First-principles data

Calculations on MoTaS₂Se₂ [P6̄m2, No. 187] with GGA-PBE (remark: doubtful) yield a density of states within about 0.4 eV of the Fermi level of 0.394 states/eV per atom.
Calculations on gold at the zinc position in ZnMgGeO₄ [Imma, No. 74] (on 1 of 4 sublattice sites) with GGA-PBEsol (remark: doubtful: it includes the strain energy of another functional's geometry) yield a substitution energy of 4.78 eV.